First-principles data

Calculations on Cs2BaTe2 (Ibam, No. 72) with r2SCAN+rVV10 yield a formation energy of -1.45 eV per atom.
Calculations on PbTiO4 (P2/c, No. 13) (compare: mixture) with BEEF-vdW yield a formation energy calculated with the BEEF-vdW functional of -1.901 eV per atom, a BEEF-vdW ensemble standard deviation of the formation energy of 0.235 eV per atom, an ensemble error estimate for the energy with respect to the mixture of competing phases of 3 meV/atom and a fraction of the ensemble in which it is lower in energy than the mixture of competing phases of 0.00 %.
Calculations on BiMoS3 (P1, No. 1) with r2SCAN+rVV10 yield a cell volume per atom of 22.7 Å^3/atom.
With r2SCAN+rVV10, we obtain for MgHgS2 (Pna21, No. 33) a formation energy of -0.92 eV per atom.
Calculations on Bi2Po2Te (R-3m) with r2SCAN+rVV10 yield a bulk modulus K of 33 GPa.
With r²SCAN, we obtain for YCu4Au (F-43m, No. 216) a net spin moment of 0.00 μB per atom.
Calculations on CoPdAu6 (Fm-3m, No. 225) with GGA-PBEsol yield a maximum atomic magnetic moment μ_max of 1.84 Bohr magnetons, a magnetisation μ_0M of 0.00 T, an unsigned degree of spin polarisation at E_F of 0.00 % and a magnetic energy difference ΔE = E_other − E_FM (lowest-energy other order) of -13 meV per magnetic atom.
With r²SCAN, we obtain for NbV2As3 (P-6m2) a maximum atomic magnetic moment μ_max of 1.64 Bohr magnetons, a magnetisation μ_0M of 0.00 T, an unsigned degree of spin polarisation at E_F of 0.00 % and a magnetic energy difference ΔE = E_other − E_FM (lowest-energy other order) of -91.5 meV per magnetic atom.
Calculations on GeWO5 (P21, No. 4) with r2SCAN+rVV10 yield a formation energy of -2.09 eV per atom.
Calculations on SbAsSe4 (Cm) with r2SCAN+rVV10 yield a density of 5.17 g/cm3, an E_hull (compound itself excluded from the hull) of 39 meV/atom and a cohesive energy per atom of 2.92 eV per atom.
Calculations on Zr3MoN5 (P-1, No. 2) with HSE yield a net spin moment of 0.00 μB per atom.
With HSE, we obtain for MgAl2Se4 (P-3m1, No. 164) a calculated band gap of 2.09 eV.